Compound  System  Theory  Remark  in-plane infrared intensity I_x + I_y per cell [km/mol]
clean Si(111)-2×2 with adatoms  band of the Si-Si stretch of SiH2 bonded to Cl and Si (mixed with the motion of the slab's own bonds; one mode per cell) at the reacting site after the step SiH2Cl2(g) → SiH2Cl* + Cl* (at an adatom and the nearest rest atom (bare Si and bare Si)), 1.5 nm² cell  DFT-PBEsol  not checked against measurements; the product may have lower forms; rough, from few k-points  8.7